{"compound": "HfTe3", "space_group": "P21/m", "method": "HSE06+D3(BJ)", "volume [A^3/atom]": 26.8}
{"compound": "Zr2S", "space_group": "P-3m1", "method": "vdW-DF-cx", "remark": "without LO-TO splitting", "ω_max(Γ) [cm⁻¹]": 370}